Within LAK on r2SCAN geometries, an O atom (bonded to 1 In, 1 Ga and 2 Zn; 2.85 Å from the defect) at an O vacancy (charge 0; the missing O was bonded to 1 In, 1 Ga and 2 Zn; nearest metals Zn at 1.7 Å, Ga at 1.8 Å, Zn at 2.3 Å, In at 2.4 Å and Zn at 2.9 Å) in amorphous phase of InGaZnO4 (3 K/ps quench) (remark: such values missed their lab check; a learned potential made the glass) is found to have a quadrupole coupling C_Q of ¹⁷O of -1.50 MHz.